First-principles data

- an adlayer of atomic O on Ir(111), 1.03 nm² cell: rev-vdW-DF2 Φ(θ = 7.8 nm⁻²) 6.22 eV, average Bader charge per adsorbate at a coverage of 7.8 nm⁻² -0.74 e, Φ(θ = 9.7 nm⁻²) 6.36 eV, average Bader charge per adsorbate at a coverage of 9.7 nm⁻² -0.73 e, Φ(θ = 11.6 nm⁻²) 6.48 eV, average Bader charge per adsorbate at a coverage of 11.6 nm⁻² -0.72 e
- cubic CoSi2 [Fm-3m, No. 225], freestanding 1.24-nm-thick (100)-oriented thin film, 9 atomic layers, Si-terminated on both sides, ordered F adlayer of 7.1 atoms/nm² on the top surface: r²SCAN (remark: this method missed its lab check on elements' work functions) WF (avg. of top and bottom faces) 5.42 eV
- initially bare Cu(110), after adsorbing 8.4 N per nm², 0.72 nm² cell: rev-vdW-DF2//r2SCAN+rVV10 (remark: a rebuilt layer, which a real surface needn't reach; r2SCAN+rVV10 missed its lab check on level shifts) E_vac − E_F 5.13 eV, change in surface work function compared with the surface before modification 0.41 eV
- adsorbed layer of (CH3)3CN on Si-terminated TaSi2(10-12), surface cell area 2.04 nm²: rev-vdW-DF2 (remark: lies above a mixture of thinner and denser layers in rev-vdW-DF2) Φ(θ = 3.4 nm⁻²) 3.47 eV, average Bader charge per adsorbate at a coverage of 3.4 nm⁻² -1.35 e
- adsorbed layer of F atoms on Si-terminated C54-TiSi2(111), surface cell area 1.36 nm²: rev-vdW-DF2 (remark: the surface itself rearranges) Φ(θ = 4.4 nm⁻²) 5.33 eV, average Bader charge per adsorbate at a coverage of 4.4 nm⁻² -0.86 e, Φ(θ = 6.6 nm⁻²) 5.72 eV, average Bader charge per adsorbate at a coverage of 6.6 nm⁻² -0.86 e, Φ(θ = 8.8 nm⁻²) 5.86 eV, average Bader charge per adsorbate at a coverage of 8.8 nm⁻² -0.86 e
- fully strained (unrelaxed in-plane) epitaxial Mo layer on Ir(110), θ = 3 ML: r2SCAN+rVV10 work function, φ 4.13 eV, shortest distance between the first layer and substrate Ir atoms 2.66 angstrom, mean Bader charge per first-layer atom 0.66 e, surface-layer spin moment per atom, magnitude, from Hirshfeld analysis 0.00 Bohr magnetons, ε_d − E_F (top layer) -0.09 eV
- pseudomorphic Os on Ag(100), 3 monolayers: r2SCAN+rVV10 work function, φ 5.17 eV, shortest distance between the first layer and substrate Ag atoms 2.87 angstrom, mean Bader charge per first-layer atom -0.06 e, surface-layer spin moment per atom, magnitude, from Hirshfeld analysis 0.87 Bohr magnetons, ε_d − E_F (top layer) -1.30 eV
- an adlayer of NH2 on Rh(111), 1.01 nm² cell: rev-vdW-DF2 (remark: a forced packing, past saturation) Φ(θ = 15.9 nm⁻²) 2.16 eV, average Bader charge per adsorbate at a coverage of 15.9 nm⁻² -0.34 e
- one Ir atom on free-standing monolayer 1H-TaS2 with one Ta vacancy, where it lands, in a periodic sheet of 47 atoms: rev-vdW-DF2 work function on the side with the atom 5.84 eV
- SiH on Mo(111), surface cell area 1.2 nm²: rev-vdW-DF2 (remark: lies above a mixture of thinner and denser layers in rev-vdW-DF2) Φ(θ = 3.3 nm⁻²) 4.74 eV, average Bader charge per adsorbate at a coverage of 3.3 nm⁻² -0.51 e
- cubic Al3Sc [Pm-3m, No. 221], freestanding 1.18-nm-thick (111)-oriented thin film, 5 atomic planes, ordered array of 3.5 Cl adatoms per nm² on the upper surface: PBEsol on rescaled r2SCAN geometries (remark: this method missed its lab check on elements' work functions) WF (avg. of top and bottom faces) 4.41 eV
- cubic CoAl [Pm-3m, No. 221], freestanding 1.2-nm-thick (110)-oriented thin film, 6 atomic planes, ordered array of 8.9 O adatoms per nm² on the upper surface: r2SCAN on rescaled PBEsol geometries (remark: this method missed its lab check on elements' work functions) WF (avg. of top and bottom faces) 5.40 eV
- an adlayer of atomic F on Si-terminated NiSi2(111), 1.15 nm² cell: rev-vdW-DF2 (remark: the surface itself rearranges; may be far too high, as forms that rebuild the surface were set aside) Φ(θ = 17.4 nm⁻²) 6.95 eV, average Bader charge per adsorbate at a coverage of 17.4 nm⁻² -0.83 e, Φ(θ = 18.2 nm⁻²) 6.90 eV, average Bader charge per adsorbate at a coverage of 18.2 nm⁻² -0.83 e
- fully strained (unrelaxed in-plane) epitaxial Ni layer on Zn(0001), 1 ML film: r2SCAN+rVV10 work function, φ 4.93 eV, shortest distance between the first layer and substrate Zn atoms 2.47 angstrom, mean Bader charge per first-layer atom -0.11 e, surface-layer spin moment per atom, magnitude, from Hirshfeld analysis 0.62 Bohr magnetons, ε_d − E_F (top layer) -1.49 eV
- clean W(110) surface, inhibitor layer of N,N-dimethylaniline (bound by PhNMe2 → C8H10N* + ½ H2), 0.7 molecules per nm² in a 1.48 nm² surface cell: r2SCAN+rVV10 work function φ 3.83 eV
- coherent epitaxial Au layer on clean ZrN(100), θ = 2 ML: r2SCAN+rVV10 work function, φ 4.72 eV, shortest distance between the first layer and substrate N atoms 2.33 angstrom, mean Bader charge per first-layer atom -0.24 e, surface-layer spin moment per atom, magnitude, from Hirshfeld analysis 0.00 Bohr magnetons, ε_d − E_F (top layer) -3.62 eV
- fully strained (unrelaxed in-plane) epitaxial Au layer on Nb(100), θ = 3 ML: r2SCAN+rVV10 work function, φ 5.17 eV, shortest distance between the first layer and substrate Nb atoms 2.80 angstrom, mean Bader charge per first-layer atom -0.65 e, surface-layer spin moment per atom, magnitude, from Hirshfeld analysis 0.00 Bohr magnetons, ε_d − E_F (top layer) -3.30 eV
- an adlayer of CN on Si-terminated TiSi(210) (axes b < c < a), 0.97 nm² cell: rev-vdW-DF2 Φ(θ = 9.2 nm⁻²) 7.43 eV, average Bader charge per adsorbate at a coverage of 9.2 nm⁻² -1.08 e
- In adatom on free-standing graphene with a hexavacancy (one six-membered ring missing) whose 6 rim atoms are replaced by O, adsorption configuration, supercell of 66 atoms excluding the adatom: r2SCAN+rVV10 work function on the side with the atom 3.05 eV
- tetragonal CuAl2 [I4/mcm, No. 140], free-standing [110] nanowire (d = 0.49 nm), Al7Cu4 per period, 11 atoms in total: PBEsol on rescaled r2SCAN geometries (remark: this method missed its lab check on elements' work functions; partly reconstructed from the ideal cut) electron work function 4.14 eV
- atomic Ta adlayer on N-terminated ε-TaN(10-11), surface cell area 1.12 nm²: rev-vdW-DF2 (remark: at best metastable in rev-vdW-DF2) Φ(θ = 15.2 nm⁻²) 4.20 eV, average Bader charge per adsorbate at a coverage of 15.2 nm⁻² 0.20 e, Φ(θ = 16.1 nm⁻²) 4.42 eV, average Bader charge per adsorbate at a coverage of 16.1 nm⁻² 0.16 e
- pseudomorphic Ta on Al(110), 2 monolayers: r2SCAN+rVV10 work function, φ 4.02 eV, shortest distance between the first layer and substrate Al atoms 2.82 angstrom, surface-layer spin moment per atom, magnitude, from Hirshfeld analysis 0.57 Bohr magnetons, ε_d − E_F (top layer) 0.87 eV
- cubic Nb [Im-3m, No. 229], free-standing [100] nanowire (d = 1.06 nm), 16 atoms per period: r²SCAN (remark: this method missed its lab check on elements' work functions; magnetic here, unlike the bulk, perhaps spuriously) electron work function 3.83 eV
- cubic Al [Fm-3m, No. 225], freestanding 1.15-nm-thick (111)-oriented thin film, 5 atomic planes, ordered array of 7.3 F adatoms per nm² on the upper surface: r²SCAN (remark: this method missed its lab check on elements' work functions) WF (avg. of top and bottom faces) 4.29 eV